Simulation summary

We ran DD-r2SCAN on a Fᵢ-Mn_Ga pair in GaN (in its lowest form at each charge) (remark: not checked against measurements) and found that its relaxation volume in charge state 0 is 7.0 Å³, its slope of the defect formation energy versus biaxial strain in the (001) plane (tensile positive) for charge state 0 is -89 meV/%, its rate of change of the formation energy with uniaxial-stress tensile strain along [100], q = 0, lowest value over orientations is -40 meV/% and its highest slope of formation energy vs. tensile strain among defect orientations, uniaxial stress along [100], charge 0 is -11 meV/%.
We ran RPBE on r2SCAN+rVV10 geometries on single Hf atom on freestanding 1H-WSe₂ monolayer with two adjacent Se column vacancies (four Se atoms missing) (remark: not checked against measurements; leaving the opening costs more) and found that its out-of-plane migration barrier through the layer from the landing site is 1.79 eV.
We ran HSE06-D3(BJ)//r2SCAN+rVV10 on the reaction Zr-O-H* + SiH3(NiPr2) → Zr-O-SiH3* + HNiPr2 (next cycle's ligand exchange; following O-H* + ZrCl4 → O-ZrCl3* + HCl and then O-ZrCl3* + H2O → O-ZrCl2(OH)* + HCl and then O-ZrCl2(OH)* + H2O → O-ZrCl(OH)2* + HCl and then O-ZrCl(OH)2* + H2O → O-Zr(OH)3* + HCl; the grafted Zr is bonded to one O and one OH of the surface) on SiO₂(101) (α-cristobalite, 4.9 single silanols/nm²) (1.63 nm² cell) (remark: not checked against measurements) and found that its E_ads before reaction (negative = bound) is -0.98 eV and its ΔE_rxn (separated reactants → separated products) is -0.80 eV.
We ran DFT (r2SCAN) on an O atom (bonded to 2 Ga and 1 Zn at 1.82 to 1.88 Å) in amorphous Ga-Zn oxide (Ga:Zn = 2:1) (defect-free, quenched sample 8) (remark: such values missed their lab check; a learned potential made the glass) and found that its nuclear quadrupole coupling constant C_Q of ¹⁷O is 5.71 MHz and its quadrupolar asymmetry parameter ηQ is 0.20.